{"formula": "hexagonal aluminium diboride (AlB₂)", "sg": "P6/mmm", "case": "applied [112̄0]–[11̄00] shear of +1.2%", "xc": "rMS-RPBEl", "density of states within about 0.2 eV of the Fermi level [states/eV per atom]": 0.126, "energy relative to the unstrained cell [meV/atom]": 0.926, "shear stress [GPa]": 2.772}
{"formula": "orthorhombic MgIrSn₂", "sg": "Cmcm", "case": "+3% [001] uniaxial strain", "xc": "DFT (PBEsol)", "density of states within about 0.2 eV of the Fermi level [states/eV per atom]": 0.290, "energy relative to the unstrained cell [meV/atom]": 6.865, "uniaxial stress, positive in tension [GPa]": 3.790}
{"formula": "tetragonal LaTeSe₂O", "sg": "P4/nmm", "case": "biaxial ε∥ = +2.25%, (001) plane", "xc": "DFT (PBEsol)", "density of states within about 0.2 eV of the Fermi level [states/eV per atom]": 0.186, "mean in-plane stress, positive in tension [GPa]": 3.688}
{"formula": "SnTaMoS6", "sg": "P3m1", "xc": "DFT (r2SCAN)", "density of states within about 0.2 eV of the Fermi level [states/eV per atom]": 0.333}
{"formula": "trigonal ordered Zr₀.₇₅Ti₀.₂₅Bi", "sg": "P3m1", "xc": "hybrid DFT (HSE06)", "density of states within about 0.2 eV of the Fermi level [states/eV per atom]": 0.437, "shear modulus (Hill average) [GPa]": 39.30, "Young's modulus (Hill average) [GPa]": 103.0, "elastic constant C11 [GPa]": 116.5, "elastic constant C12 [GPa]": 70.12, "elastic constant C13 [GPa]": 79.84}
{"formula": "orthorhombic CrRh₅", "sg": "Cmmm", "xc": "rVV10", "density of states within about 0.2 eV of the Fermi level [states/eV per atom]": 0.976, "spin polarisation near the Fermi level [%]": 22.33, "largest spin moment on one atom [μB]": 1.310}
{"formula": "orthorhombic VCrB₂", "sg": "Amm2", "case": "biaxial ε∥ = +1.5%, (001) plane", "xc": "DFT (r2SCAN)", "density of states within about 0.2 eV of the Fermi level [states/eV per atom]": 0.537, "mean Fermi velocity [10⁵ m/s]": 3.563, "energy relative to the unstrained cell [meV/atom]": 7.781, "mean in-plane stress, positive in tension [GPa]": 9.626}
{"formula": "HoFe3Zn2", "sg": "P6/mmm", "xc": "PBEsol+U", "density of states within about 0.2 eV of the Fermi level [states/eV per atom]": 0.845, "spin polarisation near the Fermi level [%]": -29.59, "largest spin moment on one atom [μB]": 3.838}
{"formula": "tetragonal Zr₂TaMn₃", "sg": "P4/mmm", "case": "+1.6% [001] uniaxial strain", "xc": "DFT (LDA)", "density of states within about 0.2 eV of the Fermi level [states/eV per atom]": 0.975, "largest spin moment on one atom [μB]": 0.000}
{"formula": "L12 Ni₃Sn", "sg": "Pm3̄m", "case": "-1.2% [001] uniaxial strain", "xc": "DFT (LDA)", "remark": "doubtful: the average over energy may be far from the value at the Fermi level itself, and can even change the other way", "density of states within about 0.2 eV of the Fermi level [states/eV per atom]": 0.696}
{"formula": "orthorhombic Ti₃VN₄", "sg": "Cmmm", "case": "(001) plane strained biaxially by -2.25%, remaining dimensions unchanged", "xc": "rMS-RPBEl", "density of states within about 0.2 eV of the Fermi level [states/eV per atom]": 0.447, "energy relative to the unstrained cell [meV/atom]": 22.70, "mean in-plane stress, positive in tension [GPa]": -17.01}
{"formula": "monoclinic TaNi₇", "sg": "C2/m", "xc": "DFT (r2SCAN)", "density of states within about 0.2 eV of the Fermi level [states/eV per atom]": 0.955, "spin polarisation near the Fermi level [%]": -52.50, "largest spin moment on one atom [μB]": 0.677}
{"formula": "orthorhombic Ta₃Pd", "sg": "Cmmm", "case": "at 8 GPa", "xc": "DFT (r2SCAN)", "density of states within about 0.2 eV of the Fermi level [states/eV per atom]": 0.882, "mean Fermi velocity [10⁵ m/s]": 4.309}
{"formula": "B2 CoGa", "sg": "Pm-3m", "xc": "hybrid DFT (HSE06)", "density of states within about 0.2 eV of the Fermi level [states/eV per atom]": 0.272, "mean Fermi velocity [10⁵ m/s]": 3.683}
{"formula": "orthorhombic CrTi₂HfN₄", "sg": "Cmmm", "case": "uniaxial [010] strain of +1%, laterally clamped", "xc": "DFT (PBEsol)", "density of states within about 0.2 eV of the Fermi level [states/eV per atom]": 0.414, "spin polarisation near the Fermi level [%]": -13.81, "largest spin moment on one atom [μB]": 1.498, "energy relative to the unstrained cell [meV/atom]": 1.710, "uniaxial stress, positive in tension [GPa]": 5.749}
{"formula": "monoclinic Au₆InSn₂", "sg": "C2/m", "case": "applied [100]–[010] shear of +2.25%", "xc": "hybrid DFT (HSE06)", "density of states within about 0.2 eV of the Fermi level [states/eV per atom]": 0.287}